Q: What does PBEsol give for tetragonal Mn₄Ru₂Al₃Ga₃ in I4/mmm?
A: The heat of formation is -0.25 eV per atom.

Q: What does HSE06 give for rhombohedral SnHgS₂ in R3m?
A: The heat of formation is -0.21 eV per atom.

Q: What does PET-MAD-S 1.6 (machine-learned potential) give for hexagonal AuCu₆Si in P6̄m2?
A: The heat of formation is -0.02 eV per atom.

Q: What does MACE-MPA-0 (machine-learned potential) give for tetragonal RbKNb₂O₆ in I4mm?
A: The heat of formation is -2.56 eV per atom.

Task: estimate the r2SCAN result for tetragonal Mo₄WRu in P4/mmm.
Answer: heat of formation 0.11 eV per atom

Task: estimate the SCAN+rVV10 result for tetragonal ordered Hg₀.₅Zn₀.₅Se in I4̄2d.
Answer: heat of formation -0.46 eV per atom

Q: What does PET-OMat-S (machine-learned potential) give for orthorhombic TiRu₂RhAl₂ in Cmmm?
A: The heat of formation is -0.84 eV per atom.

Task: estimate the HSE06 result for Pb2Sn2S3Te in Cm.
Answer: heat of formation -0.41 eV per atom